Computed values

| Crystal | Space group | System | Theory | Remark | Result |
|---|---|---|---|---|---|
| CHf6N7Zr2 | Pmmm | neutral vacant Zr site (next to 2 C and 4 N), 32-atom cell, μi = μi(pure element) | LDA | doubtful: it includes the strain energy of another functional's geometry | defect formation enthalpy ΔHf 4.86 eV |
| (10-10)-oriented Ba2CuZn surface | P6_3/mmc | 3.9 Å thick film | r²SCAN | - | mean distance to the closest neighbouring atom 2.839 Å; vertical distance between the film's topmost and bottommost nuclei 2.870 Å; closest atom–atom distance 2.536 Å |
| Hf3O12Sr4Ti | P-1 | O-site As (site 5 of 6), 1/24 substitution | r²SCAN | doubtful: it includes the strain energy of another functional's geometry | energy of substitution 8.72 eV |
| MgAl2GeN4 | I-42m | - | r2SCAN-L | doubtful | mh* (harmonic average over directions) 0.760 m0 |